Task: estimate the PBE result for CrNbSe4 in Cmmm.
Answer: density of states within about 0.2 eV of the Fermi level 0.523 states/eV per atom, spin polarisation near the Fermi level 34.91 % and largest spin moment on one atom 2.552 μB

Q: What does PBEsol give for cubic LiAg in Pm-3m, cubic (on the lattice of ScAg)?
A: The density of states within about 0.2 eV of the Fermi level is 0.304 states/eV per atom and the mean Fermi velocity is 8.982 10⁵ m/s.

Task: estimate the PBE result for tetragonal Sc3Ta3Cd2 in P-4m2, tetragonal (+2% biaxial strain in the (100) plane).
Answer: density of states within about 0.2 eV of the Fermi level 0.803 states/eV per atom, energy relative to the unstrained cell 6.283 meV/atom and mean in-plane stress, positive in tension 2.462 GPa

Q: What does rSCAN give for cubic MnCrGa2 in Fm-3m, cubic?
A: The density of states within about 0.2 eV of the Fermi level is 0.430 states/eV per atom, the mean Fermi velocity is 4.193 10⁵ m/s, the spin polarisation near the Fermi level is -57.81 % and the largest spin moment on one atom is 2.497 μB.

Task: estimate the rev-vdW-DF2 result for rhombohedral Ge2C3 in R3m, rhombohedral (-1.5% biaxial strain in the (0001) plane).
Answer: density of states within about 0.2 eV of the Fermi level 0.121 states/eV per atom, energy relative to the unstrained cell 6.561 meV/atom and mean in-plane stress, positive in tension -6.166 GPa

Task: estimate the PBEsol result for orthorhombic Zr4CN3 in Cmmm, orthorhombic.
Answer: density of states within about 0.2 eV of the Fermi level 0.281 states/eV per atom

Task: estimate the PBE result for Ti4AlC2Sn in P-6m2 (+4.5% shear strain between [11-20] and [0001]).
Answer: density of states within about 0.2 eV of the Fermi level 0.368 states/eV per atom, energy relative to the unstrained cell 9.427 meV/atom and shear stress 4.530 GPa

Task: estimate the revPBE result for WNb3 in P4/mmm (-0.8% biaxial strain in the (100) plane).
Answer: density of states within about 0.2 eV of the Fermi level 1.150 states/eV per atom, energy relative to the unstrained cell 1.202 meV/atom and mean in-plane stress, positive in tension -1.620 GPa

Q: What does PBE give for tetragonal TaNbN in P4/nmm, tetragonal (-2% biaxial strain in the (110) plane)?
A: The density of states within about 0.2 eV of the Fermi level is 0.496 states/eV per atom.

Q: What does PW91 give for cubic ScAg2Mg in Fm-3m, cubic?
A: The density of states within about 0.2 eV of the Fermi level is 0.674 states/eV per atom and the mean Fermi velocity is 5.209 10⁵ m/s.

Task: estimate the r²SCAN+rVV10 result for monoclinic PdAuSn6Bi2 in C2, monoclinic.
Answer: density of states within about 0.2 eV of the Fermi level 0.408 states/eV per atom

Task: estimate the PBEsol result for TaSi2 in P6/mmm (remark: doubtful).
Answer: density of states within about 0.2 eV of the Fermi level 0.394 states/eV per atom and mean Fermi velocity 9.088 10⁵ m/s

Task: estimate the r2SCAN result for rhombohedral LaCl in R-3m, rhombohedral.
Answer: density of states within about 0.2 eV of the Fermi level 1.616 states/eV per atom and mean Fermi velocity 0.973 10⁵ m/s

Task: estimate the PBE result for hexagonal Cu2SeTe in P-6m2, hexagonal (+0.8% uniaxial strain along [0001]).
Answer: density of states within about 0.2 eV of the Fermi level 0.589 states/eV per atom and mean Fermi velocity 6.324 10⁵ m/s

Q: What does WC give for NiFe in P4/nmm (+1% biaxial strain in the (110) plane)?
A: The density of states within about 0.2 eV of the Fermi level is 0.926 states/eV per atom, the mean Fermi velocity is 3.037 10⁵ m/s, the spin polarisation near the Fermi level is -39.74 % and the largest spin moment on one atom is 2.534 μB.
As measured, unstrained Fe0.5Ni0.5 (alloy, Fm-3m) has an ordered moment of 2.6 μB (for Fe, neutron diffraction and magnetometry).

Q: What does PBEsol give for orthorhombic FeCoNi2B2 in Fmm2, orthorhombic (-1.2% uniaxial strain along [010])?
A: The density of states within about 0.2 eV of the Fermi level is 0.958 states/eV per atom, the spin polarisation near the Fermi level is -35.44 %, the largest spin moment on one atom is 1.679 μB, the energy relative to the unstrained cell is 1.048 meV/atom and the uniaxial stress, positive in tension is -3.350 GPa.

Q: What does PBEsol+D3(BJ) give for trigonal AgGaSeTe in P3m1, trigonal (on the lattice of InGaSeTe)?
A: The density of states within about 0.2 eV of the Fermi level is 0.678 states/eV per atom.

Q: What does PBEsol give for CaBe2Ge2-type SrPt2As2 (+3% biaxial strain in the (001) plane)?
A: The density of states within about 0.2 eV of the Fermi level is 0.583 states/eV per atom, the energy relative to the unstrained cell is 11.45 meV/atom and the mean in-plane stress, positive in tension is 2.705 GPa.

Task: estimate the r2SCAN result for tetragonal Y2CuS4 in I4/mmm, tetragonal (remark: doubtful).
Answer: density of states within about 0.2 eV of the Fermi level 0.156 states/eV per atom

Task: estimate the RPBE+SOC result for layered LiTiO2.
Answer: density of states within about 0.2 eV of the Fermi level 0.402 states/eV per atom and mean Fermi velocity 3.798 10⁵ m/s

Task: estimate the LAK result for rhombohedral Nb2WMo2 in R-3m, rhombohedral (-1% biaxial strain in the (0001) plane).
Answer: density of states within about 0.2 eV of the Fermi level 0.478 states/eV per atom

Task: estimate the r2SCAN result for a sheet of GeSc2Se2Te2 (-0.5% biaxial strain in its plane).
Answer: density of states within about 0.2 eV of the Fermi level 0.232 states/eV per atom

Q: What does vdW-DF give for hexagonal ZrReS4 in P-6m2, hexagonal (+1% biaxial strain in the (0001) plane, other dimensions held)?
A: The density of states within about 0.2 eV of the Fermi level is 0.499 states/eV per atom.

Q: What does LDA give for trigonal Hf2TiC3 in P-3m1, trigonal?
A: The density of states within about 0.2 eV of the Fermi level is 0.145 states/eV per atom.

Q: What does rev-vdW-DF2 give for tetragonal Au2ZnSnTe4 in I-42m, tetragonal?
A: The density of states within about 0.2 eV of the Fermi level is 0.198 states/eV per atom.

Task: estimate the PBE result for Ta6RhPt in P4/mmm.
Answer: density of states within about 0.2 eV of the Fermi level 0.823 states/eV per atom

Task: estimate the PBEsol result for an ultrathin sheet of SbNbTe4 (+2% uniaxial strain in its plane, at right angles to a shortest lattice vector).
Answer: density of states within about 0.2 eV of the Fermi level 0.664 states/eV per atom, energy relative to the unstrained cell 1.798 meV/atom and uniaxial stress, positive in tension 0.722 N/m

Task: estimate the PBE result for HfMo3N4 in P-3m1 (-1.5% biaxial strain in the (0001) plane).
Answer: density of states within about 0.2 eV of the Fermi level 0.364 states/eV per atom, energy relative to the unstrained cell 9.351 meV/atom and mean in-plane stress, positive in tension -9.556 GPa

Task: estimate the revPBE result for monoclinic Mo3CrN4 in P2/m, monoclinic (+3% biaxial strain in the (001) plane, other dimensions held) (remark: doubtful).
Answer: density of states within about 0.2 eV of the Fermi level 0.566 states/eV per atom

Task: estimate the LDA (VWN) result for trigonal WTiS2Se2 in P3m1, trigonal.
Answer: density of states within about 0.2 eV of the Fermi level 0.330 states/eV per atom

Task: estimate the LAK result for orthorhombic FeCoPdCu in Pmmm, orthorhombic (+1.5% biaxial strain in the (001) plane).
Answer: density of states within about 0.2 eV of the Fermi level 0.508 states/eV per atom, mean Fermi velocity 4.175 10⁵ m/s, spin polarisation near the Fermi level -59.61 % and largest spin moment on one atom 3.270 μB

Task: estimate the PBEsol result for In2NAs in P-4m2.
Answer: density of states within about 0.2 eV of the Fermi level 0.160 states/eV per atom and mean Fermi velocity 2.956 10⁵ m/s